a β-Ta2N(10-10)/columbite MgNb2O6(110) stack was studied in r2SCAN+rVV10, where its d_min (film–substrate) equals 1.92 Å and its interface dipole Δ equals 0.46 eV.
Fm-3m TaC(100) on 6H SiC(10-10) was studied in r2SCAN+rVV10, where its d_min (film–substrate) equals 1.91 Å.
Within r2SCAN+rVV10, a cubic V3Si(100)/tetragonal CsAuCl3(001) stack is found to have a d_min (film–substrate) of 2.32 Å and an interface dipole Δ of -0.43 eV.
Within r2SCAN+rVV10, a δ-Ni2Si(001)/tetragonal LaCuOSe(100) stack is found to have a d_min (film–substrate) of 1.71 Å and an interface dipole Δ of 1.04 eV.